First-principles data

We ran RPBE//r²SCAN+rVV10 on the reaction Ba* + TMEDA(g) → Ba(TMEDA)* (TMEDA = tetramethylethylenediamine) at a top Ba atom (originally bonded to 7 F) on BaF2 (111) (A = 1.48 nm² per surface cell) (remark: not checked against measurements) and found that its reaction energy ΔE for taking up the ligand is 0.17 eV.
When a surface Cu atom (bonded to 9 Cu, and to C and W of the adsorbate; 0.2 Å above the adsorbate-free surface's top heavy atom; one of 2 alike) beside the adsorbed product of the step W(CO)5* → W(CO)4* + CO* (earlier: W(CO)6 dissociates at its bond to CO) on bare Cu(111) surface (adsorbed at an areal density of 1.14/nm²) is calculated with RPBE ΔSCF on r²SCAN+rVV10 geometries (remark: its lab check passed, but had no case like this; the product may have lower forms), the Cu 2p3/2 core-level binding energy relative to EF (calibrated against one experimental peak) is 932.60 eV and the Cu 2p3/2 binding energy shift relative to the substrate peak is -0.21 eV.
We ran r²SCAN ΔSCF on r²SCAN+rVV10 geometries on an F atom (bonded to Si of the surface; one of 2 alike) of reacted ClF3 (split into CH3Cl (with CH3 from the slab, with no bond to the surface), CH3F (with CH3 from the slab, with no bond to the surface) and 2 × F (on Si)) on α-cristobalite SiO2(101) surface with 2.4 OSi(CH3)3 and 2.4 OH groups per nm² (adsorbed at an areal density of 0.61/nm²) (remark: not checked against measurements; one of several forms of this termination; other products may be lower) and found that its F 1s core-level shift vs. the mean of the 3 F atoms bonded to Cl in gas-phase ClF3 is -2.17 eV, its F 1s CLS, initial-state component, relative to F bonded to Cl in ClF3(g), 3-atom mean is -2.06 eV and its ΔBE_final(F 1s) vs. F bonded to Cl in gas-phase ClF3, averaged over 3 atoms of this kind is -0.11 eV.
We ran RPBE on H diffusion along the Σ3 (111)[1-10] symmetric tilt grain boundary in bcc W (remark: the same calculation in r2SCAN missed its lab check) and found that its Q = E_f + Em along [1-10] (E_f = 0 if no defect must form) is 0.65 eV, its Q = E_f + Em along [11-2] (E_f = 0 if no defect must form) is 0.65 eV, its minimum activation energy over directions, referenced to bulk diffusion is 0.45 eV and its minimum Qgb plus segregation energy, relative to lattice diffusion is -0.65 eV.
We ran HSE06 ΔSCF on r²SCAN+rVV10 geometries on a Ta atom (in C8H24N4Ta; bonded to 4 N, and to 3 O of the surface) of the adsorbed product of the step O-H* + Ta(NMe2)5 → O-Ta(NMe2)4* + HNMe2 on OH-terminated m-HfO2(001) (7.6 bridging OH nm⁻²) (adsorbed at an areal density of 0.95/nm²) (remark: its lab check passed, but had no case like this; its calibration, in a metal, may not carry over; the product may have lower forms; less sure for a transition metal in a compound) and found that its Ta 4f7/2 core ionization energy (relative to the vacuum level of the surface with no adsorbate, calibrated using one experimental peak) is 30.48 eV.
When the reaction SiH3CH3* → SiH2CH3* + H* on Si-terminated IrSi(011) (axes b < a < c) precovered with 4.4 PF3 per nm² (lateral cell area: 1.57 nm²) is calculated with RPBE//rev-vdW-DF2, the reverse Ea relative to isolated adsorbed products is 0.60 eV.
We ran harmonic transition-state theory on r²SCAN+rVV10//rev-vdW-DF2 on the decomposition of MoOCl4* to MoCl4* + O* over silicon-terminated tetragonal MoSi2(112) with preadsorbed chlorine (6.5 atoms/nm²) (lateral cell area: 1.24 nm²) (remark: the same calculation in rev-vdW-DF2 missed its lab check on clean surfaces' barriers; the surface itself rearranges; the layer rearranges into a higher form than its reference, and a lower one may exist; may include a further rebuilding of the surface; the barrier may be far too high, as the top wasn't joined to the reactant; any barrier to entering the layer is left out; no saddle, as the path falls straight to the products; may be too fast, as any rise to the separated fragments isn't counted) and found that its log10(sr) at 300 °C, with sr the reactive sticking coefficient without blocking by the layer is 0.0.
We ran LDA on PBEsol geometries on random substitution of nickel by molybdenum in nickel monosilicide (NiSi) [Pnma, orthorhombic] (6% of Ni sites, equivalent to 3.1 per 100 total lattice sites) (remark: a cell changed shape, which a film might not allow) and found that its N(EF) is 0.30 states/(eV atom).
When the gas-phase ion-pair formation e⁻ + ZrH(iPr)3 → Zr(iPr)3⁺ (rearranged) + H⁻ + e⁻ is calculated with r²SCAN-D4//ωB97X-D3(BJ) (remark: not checked against measurements), the 0 K thermochemical threshold energy is 7.23 eV.
We ran rev-vdW-DF2 on CH2NH(a) → CH2N(a) + H(a) on the Al-terminated (100) face of NiAl and found that its breaking N-H bond distance at the TS is 1.60 Å, its imaginary frequency of the transition state (magnitude, rigid slab) is 1423 cm^-1, its transition-state net Bader charge of the adsorbate is -2.10 e and its ZPE(TS) − ZPE(reactant state) is -0.23 eV.
We ran HSE06 ΔSCF on r²SCAN+rVV10 geometries on an N atom (in C6H18HfN3; bonded to 2 C and Hf; one of 3 alike) of the adsorbed product of the step Hf(NMe2)4 → Hf(NMe2)3* + NMe2* on bare InAs (110) substrate (adsorbed at an areal density of 0.64/nm²) (remark: not checked against measurements; the product may have lower forms) and found that its N 1s core-electron binding energy shift (ΔCEBE) relative to N coordinated by 2 C and one Hf in the free TDMAH molecule is -0.20 eV.
When an O atom (neighbours Ga at 1.80 Å (which has 4 O), Zn at 1.96 Å (4 O), In at 2.13 Å (5 O); 3.04 Å from the defect) at interstitial H (charge -1; as H on metal; nearest metals In at 1.7 Å, Ga at 2.5 Å, Ga at 3.1 Å, Ga at 3.1 Å and In at 3.2 Å) in amorphous In-Ga-Zn oxide (In:Ga:Zn = 1:2:1) is calculated with DFT (r2SCAN) (remark: not checked against measurements; a learned potential made the glass; usually not the lowest form at this charge; without the cell's charged background, about 0.2 eV higher per unit of positive charge; with the core hole its sign may differ), the initial-state oxygen 1s core-electron binding energy minus its mean value in the film without defects is -0.37 eV and the initial-state ΔBE(O 1s) vs. the same atom without the defect is -0.49 eV.
We ran B3LYP-D4/C-PCM on the cleavage of the Si–N bond in the silicon nitride model cluster Si(NH2)(OH)2-NH2 by aqueous OH⁻ in the presence of N(CH3)4⁺ (3 extra explicit H2O, [preassociated etchant] = 1 M, associative mechanism) (remark: this method missed its lab check; ωB97M-V's Si-N barriers are far below those from measured etch rates) and found that its rise in G at 25 °C evaluated between the same two points as the ωB97M-V barrier is 65.6 kJ/mol.
When an interstitial N atom complexed with a vacant Al site in Al3Cu2 [P-3m1, trigonal] (V_Al on the 1a site) is calculated with LAK + defect scattering theory (remark: not checked against measurements; only metastable, as the same atoms are lower as a pair), the Δρ0,avg/c in the dilute limit is 36.2 μΩ cm per at.%.
We ran TASK on r²SCAN geometries on indium-doped diamond (Fd-3m, 1.56% of C sites substituted, 2.8×10²¹ cm⁻³) (regularly spaced neutral dopants, constrained to the pristine r2SCAN cell, no SO coupling) (remark: not checked against measurements; its carriers are neither clearly free nor bound) and found that its doping-induced shift of the lowest level of the split conduction band edge (minority spin) is 0.034 eV, its spectral weight carried by the lowest level split from the bottom of the conduction band, for minority spin is 51 %, its doping-induced shift of the second-lowest level of the split conduction band edge (minority spin) is 0.124 eV and its host CBM character of the second-lowest CBM-derived minority-spin level is 37 %.
We ran ωB97X-D3(BJ) on gaseous VH(OEt)3⁻ (triplet, anion of: triethoxohydridovanadium) and found that its V(center)–H(ligand) distance is 1.716 Å, its V(center)–O(ligand) distance is 1.869 Å, its angle between the V–H and V–O bonds is 101 deg and its θ_O-V-O is 116 deg.
We ran ωB97X-D3(BJ) on the first-order saddle point on the gas-phase protolysis pathway from NbCl5 + PH3 to Nb(PH2)Cl4 + HCl (S = 0 pathway) and found that its length of the breaking Nb–Cl bond is 2.72 Å, its bond order (Mayer) of the Nb–Cl bond undergoing cleavage is 0.52, its length of the breaking H–P bond is 1.77 Å, its bond order (Mayer) of the H–P bond undergoing cleavage is 0.37, its length of the forming Nb–P bond is 2.57 Å and its Mayer bond order of the forming Nb-P bond is 0.89.
When a parallel bilayer of GaSe-type InS in AbbA BccB stacking (sites lettered from the bottom, anions in capitals) is calculated with optB86b-vdW (remark: not checked against measurements), the vacuum-aligned VBM (upper-side vacuum) is -6.283 eV and the CBM vs. vacuum (top surface) is -4.918 eV.
When an ordered monolayer of the carboxylic acid C11H5F17O2 (R-COOH → RCOO* + H*, R = 1H,1H,2H,2H-perfluorodecyl, H* on a surface anion) on bare (1-102)-oriented α-Al2O3 substrate (Γ = 3.08 molecules nm⁻², 3/cell) is calculated with rev-vdW-DF2 (remark: this kind of calculation missed its lab check), the monolayer height, measured from the uncoated surface's highest atom to the molecules' highest atom with H omitted is 12.8 Å.
When aniline adsorbed on hydroxylated tetragonal SrTiO3(001), SrO-ended, with 3.3 OH that bridge two Sr and 3.3 lattice OH per nm² (coverage 0.83 per nm², intact) is calculated with HSE06-D3//r²SCAN+rVV10 (remark: not checked against measurements; the real surface's reconstruction is left out; the surface is metastable, as it has a lower form; a bond of the surface opens), the adsorption energy, defined as E(adsorbate/surface) − E(surface) − E(free adsorbate) is -1.18 eV.
We ran HSE06 ΔSCF on r²SCAN+rVV10 geometries on a C atom (in C5H7O2; bonded to 3 H and C; one of 2 alike) of reacted acetylacetone (enol) (split into C5H7O2 (on Zn) and H (on O)) on clean wurtzite ZnO(10-10) (adsorbed at an areal density of 0.75/nm²) (remark: not checked against measurements; other products may be lower) and found that its C 1s binding energy shift referenced to gas-phase 2,4-pentanedione (C bonded to 3 H and C), mean over 2 such atoms is -0.73 eV.
We ran harmonic transition-state theory on rev-vdW-DF2 on the reaction SiHCl3* → SiCl3* + H* on Si-terminated MnP-type RhSi(011) (axes b < a < c) precovered with 3.8 CH2CHCH2 per nm² (1.58 nm² cell) (remark: this method missed its lab check on clean surfaces' barriers; the layer has a lower arrangement that the search missed; the layer rearranges into a higher form than its reference, and a lower one may exist; may be too fast, as any rise to the separated fragments isn't counted; further bonds break past the saddle) and found that its log10 k_fwd (s⁻¹) at 200 °C is 6.3, its log10 k_fwd (s⁻¹) at 300 °C is 7.3 and its log10 k_fwd (s⁻¹) at 400 °C is 7.9.
When Cr on the Mg site in magnesium oxide (MgO) [Fm-3m, cubic] (net spin moment: 2 μB for charge +2, 3 μB for charge +1) is calculated with HISS, the ΔQ in the one-dimensional configuration coordinate diagram (+2/+1) is 1.16 amu^½ Å and the maximum displacement of any atom between the q = +2 and q = +1 geometries is 0.11 Å.
When SiH3CH3 on the Si-terminated CoSi2(111) surface with a precoverage of 3.4 EtCp per nm² (lateral cell area: 1.49 nm²) is calculated with RPBE//rev-vdW-DF2 (remark: the same calculation in rev-vdW-DF2 missed its lab check on clean surfaces; the layer has a lower arrangement that the search missed; the clean surface's cell may differ in width), the change in E_ads with respect to the pristine surface (positive = less strongly bound) is 0.05 eV.
We ran DFT (r2SCAN) on La substituting for Ir in amorphous Ir45Ta55 (site average) (remark: not checked against measurements; a learned potential made the glass; only 2 sites gave a value) and found that its ΔE_sub, reference: bulk La, bulk Ir is 3.99 eV.
We ran RPBE-D3//r²SCAN+rVV10 on the CF2/monoclinic ZrO2(001) adsorption system, bare surface (associative (non-dissociative) adsorption at 0.93 nm⁻²) (remark: not checked against measurements; the surface is metastable, as it has a lower form; at best metastable, as a reacted form is lower in r2SCAN+rVV10; a bond of the surface opens) and found that its adsorption energy, defined as E(adsorbate/surface) − E(surface) − E(free adsorbate) is -0.54 eV.
When an O atom (of a hydroxyl; neighbours Ga at 1.88 Å (which has 4 O), In at 2.17 Å (5 O); H at 0.983 Å; 0.98 Å from the defect) at an O vacancy holding two H (charge +2; as one H on metal and a hydroxyl; the missing O was bonded to 1 In and 2 Ga; nearest metals Ga at 1.9 Å, In at 1.9 Å, Ga at 3.1 Å, Ga at 3.2 Å and Ga at 3.6 Å) in amorphous multicomponent oxide with In, Ga and Zn cations in a mole ratio of 2:3:1 is calculated with HSE06 ΔSCF on r²SCAN geometries (remark: a learned potential made the glass; includes a lasting rearrangement of the glass; without the cell's charged background, about 0.2 eV higher per unit of positive charge), the EB(O 1s) − ⟨EB(O 1s, defect-free film)⟩ is 1.50 eV.
When polar o-HfO2 co-doped on the cation sublattice with Sr (6.25%) and W (6.25%) (zero stress, single Hf28Sr2W2O64 SQS cell, homogeneous polarization switching with polar and spacer layers interchanged) is calculated with r²SCAN+rVV10 (remark: another path to the same state is lower), the transition-state volume per cation is 35.35 Å3 and the computed band-gap energy (at the transition state) is 3.21 eV.
When an O atom (bonded to 3 In; to 4 In without the defect; 2.40 Å from the defect) at an O vacancy holding two H (charge +2; as one H on metal and a hydroxyl; the missing O was bonded to 2 In, 1 Ga and 1 Zn; nearest metals Zn at 1.8 Å, Ga at 1.9 Å, In at 2.8 Å, In at 2.8 Å and In at 3.2 Å) in amorphous multicomponent oxide with In, Ga and Zn cations in a mole ratio of 3:2:1 is calculated with LAK on r²SCAN geometries (remark: such values missed their lab check; a learned potential made the glass; the sign means little, as η is near 1), the C_Q (e²qQ/h) of ¹⁷O is -4.40 MHz.
We ran DFT (r2SCAN) on germanium (space group Fd-3m) substitutionally doped with magnesium to 6.8×10²⁰ atoms/cm³ (1.56 atomic percent) (periodic charge-neutral doping, pristine r2SCAN lattice constants, SOC not included, using the L-valley conduction band edge) (remark: the same calculation in HSE06 missed its lab check) and found that its ΔEBM (pristine host, rigid-band model, equal hole density) is 0.923 eV, its plasma effective mass of holes (undoped host, rigid bands, same carrier density) is 0.316 m_0 and its rigid-band unscreened plasma energy of the pristine host at equal hole density is 2.44 eV.
We ran r²SCAN+rVV10 on a surface Rh atom (bonded to H and 9 Rh, and to C of the adsorbate; 0.1 Å above the adsorbate-free surface's top heavy atom; one of 2 alike) beside the adsorbed product of the step Me* → CH2* + H* (earlier: Me is adsorbed alone) on bare Rh(111) surface (adsorbed at an areal density of 1.01/nm²) (remark: the product may have lower forms) and found that its r(Rh-H) is 1.82 Å, its smallest bond length d(Rh–Rh) is 2.67 Å, its maximum Rh–Rh bond length is 2.77 Å and its Rh(surface)-C(adsorbate) bond distance is 2.01 Å.
We ran ωB97M-V//ωB97X-D3(BJ) on the gas-phase dissociative ionization e⁻ + Ti(NMe2)(OH)2 → Ti(OH)2 + NMe2⁺ (rearranged) + 2 e⁻ (remark: not checked against measurements) and found that its 0 K thermochemical threshold energy is 9.22 eV.